Calculated properties

Q: What does PBEsol give for Au9Zn2Cu in Cmmm, No. 65?
A: The density of states within about 0.4 eV of the Fermi level is 0.296 states/eV per atom.

Q: What does HSE06 give for Ba4SbTe2I in I4/mmm, No. 139?
A: The calculated smallest direct gap is 1.275 eV.

Task: estimate the r2SCAN+D3(BJ) result for YBr3 (yttrium(III) bromide) in R-3, No. 148.
Answer: hole mass (harmonic mean over directions) 1.155 m_e, shear modulus (Hill average) 6.23 GPa, Young's modulus (Hill average) 15.86 GPa, elastic constant C11 26.97 GPa and elastic constant C12 12.61 GPa

Q: What does DD-PBE0 give for C5FeO5 in C2/c, No. 15 (at 1 GPa)?
A: The calculated band gap is 6.6 eV.

Task: estimate the BLYP result for Pb3SnSe2Te2 in P4/mmm, No. 123 (-0.75% uniaxial strain along [110]).
Answer: energy relative to the unstrained cell 0.583 meV/atom and uniaxial stress, positive in tension -0.722 GPa

Q: What does SevenNet-l3i5 (machine-learned potential) give for PdAu4Ag3 in I4/mmm, No. 139 (+1.2% biaxial strain in the (001) plane)?
A: The volume is 18 Å³ per atom.

Task: estimate the TASK result for ordered RbTe0.75Se0.25 in Pm, No. 6.
Answer: onset of strong absorption (10 per μm) 2.332 eV, reflectance at 589 nm 17.48 %, refractive index at 589 nm 2.437, extinction coefficient at 589 nm 0.014, refractive index at 193 nm 2.044 and extinction coefficient at 193 nm 0.707

Q: What does HSE06 give for Ga3Al3P4As2 in P3m1, No. 156?
A: The calculated smallest direct gap is 2.367 eV, the shear modulus (Hill average) is 50.99 GPa, the Young's modulus (Hill average) is 127.1 GPa, the elastic constant C11 is 160.4 GPa, the elastic constant C12 is 49.88 GPa and the elastic constant C13 is 40.25 GPa.

Task: estimate the r2SCAN+D4 result for MgS (magnesium sulphide) in F-43m, No. 216.
Answer: energy relative to the P3m1 structure 2.31 meV/atom

Task: estimate the r2SCAN+D3(BJ) result for C6H6Se4 in P21, No. 4 (remark: doubtful).
Answer: hole mass (harmonic mean over directions) 1.821 m_e

Q: What does PBEsol give for IrPtNiSi3 in Pmm2, No. 25 (on the lattice of CoPtNiSi3)?
A: The mean distance to the nearest neighbour is 2.279 Å and the mean distance from the Ir site to its 8 nearest neighbours is 2.438 Å.

Task: estimate the SevenNet-0+D3(BJ) (machine-learned potential) result for Ba2AgSbO6 in I4/m, No. 87 (-2.4% uniaxial strain along [001]).
Answer: volume 15 Å³ per atom

Q: What does r2SCAN+D3(BJ) give for LiCdBr3 in C2/m, No. 12?
A: The electron effective mass is 0.39 electron masses.

Q: What does r2SCAN give for Cr2Se3 (dichromium triselenide) in P-31c, No. 163 (+3% biaxial strain in the (0001) plane)?
A: The lattice constant a is 6.521 Å, the lattice constant c is 11.51 Å, the density is 5.342 g/cm³, the mean distance to the nearest neighbour is 2.554 Å, the shortest distance from Cr to its first shell of neighbours is 2.549 Å and the longest distance from Cr to its first shell of neighbours is 2.582 Å.
Experimentally, unstrained Cr2Se3 (M (monoclinic, I2/m), C2/m) has a density of 5.8 g/cm³.

Task: estimate the rVV10 result for Pb3GeSe4 in Pm (P1 order).
Answer: formation energy -0.3 eV per atom

Q: What does PBEsol give for Ba3HfMn2O9 in P-3m1, No. 164 (+4.5% shear strain between [0001] and [11-20])?
A: The magnetic moment is 0.0 μB per atom.

Task: estimate the HSE12s result for MgAg2MnO4 in P2/m, No. 10 (-2.25% biaxial strain in the (001) plane).
Answer: magnetic moment 0.4 μB per atom

Q: What does HSE06 give for In2Al6As6BiSb in Cm?
A: The calculated band gap is 0.8 eV.

Q: What does r2SCAN+rVV10 give for ordered Ge0.8Sn0.2S0.6Te0.4 in R3m, No. 160?
A: The electron effective mass is 0.30 electron masses.

Q: What does PBEsol give for TiNbCu4Al2 in P4/mmm (-1% biaxial strain in the (001) plane)?
A: The volume is 13 Å³ per atom.

Task: estimate the r2SCAN result for Mn2Hg2STe3 in R3m (remark: not the ground state).
Answer: density 6.149 g/cm³, mean distance to the nearest neighbour 2.645 Å, lattice constant a 4.477 Å, lattice constant c 43.21 Å and mean distance from the Mn site to its 4 nearest neighbours 2.693 Å

Task: estimate the SevenNet-0 (machine-learned potential) result for Ti3Co3GeSi2 in P-6, No. 174.
Answer: elastic constant C44 66.69 GPa, Poisson's ratio (Hill average) 0.361, longitudinal speed of sound in a polycrystal 6.127 km/s, transverse speed of sound in a polycrystal 2.860 km/s and elastic Debye temperature 405.4 K

Task: estimate the PET-MAD-S 1.6 (machine-learned potential) result for Al7N5P2 in I-4m2, No. 119 (remark: without LO-TO splitting).
Answer: highest zone-center phonon 747 cm⁻¹

Q: What does LDA give for Sr2Rh2Ni in Immm, No. 71 (remark: doubtful: it includes the strain energy of another functional's geometry)?
A: The formation energy is -0.2 eV per atom.